Computed values

Calculations on the Nb(Hf)–Si(Hf) pair in monoclinic hafnia (charge +1, atom: Nb with 7 O at 1.94 to 2.25 Å, part of the defect) with HSE06 ΔSCF on r2SCAN geometries (remark: such values missed their lab check, which had only other elements) yield a Nb 3d BE shift referenced to the niobium-on-hafnium defect with charge +1 of -0.38 eV.